cubic intermetallic Pd4ZnAl3 (Im-3m) was studied in PBEsol, where its magnetic moment equals 0.00 μB per atom.
Within r2SCAN+rVV10, cubic intermetallic NaLiBi2 (Fm-3m) is found to have a magnetic moment of 0.00 μB per atom.